Simulation summary

Formula & Space group & Case & Theory & Remark & Result \\
\hline
BaSrS2O8 & R-3 & - & HISS+SOC & - & ΘD (elastic) 325.6 K \\
HfGe3O8 & Cmmm & - & r²SCAN & - & V/N 10.1 A^3/atom \\
PbCdS2 & No. 123 & - & MACE-MPA-0 (machine-learned potential) & - & V/N 24.1 A^3/atom \\
Sc2Co3Ga & R-3m & +0.5% uniaxial strain along [1-100] & PET-OMat-S (machine-learned potential) & - & V/N 14.3 A^3/atom \\
TlMgO6I & No. 149 & under 4 GPa & r²SCAN & - & V/N 11.8 A^3/atom \\
SnGe6Si & No. 156 & - & r²SCAN & - & cell parameter a 4.062 Å; cell parameter along the c axis 13.38 Å; mass density 5.062 g/cm³; average nearest-neighbor distance ⟨dNN⟩ 2.472 Å \\
In2AuAgZr8 & No. 12 & biaxial ε∥ = +1%, (001) plane & r²SCAN & doubtful & elastic strain energy 1.580 meV atom⁻¹ \\
Cd2Cu4SiGeS8 & No. 6 & - & HSE06 & - & computed E_gap 1.99 eV \\